DFT results

Task: estimate the TASK on r2SCAN geometries result for Zn2SnO4 (P4122) with 12.5% Ce substitution for Sn (1.5×10²¹ cm⁻³) (neutral dopants on a regular lattice, r2SCAN cell of the dopant-free crystal, SOC off) (remark: not checked against measurements).
Answer: mean energy of the Ce f level in the conduction band (above the valence band edge) 3.15 eV, bottom of the Ce f level in the conduction band (above the valence band edge) 3.03 eV, top of the Ce f level in the conduction band (above the valence band edge) 3.29 eV, filling of the Ce f level in the conduction band 0.0 % and share on Ce of the Ce f level in the conduction band 91 %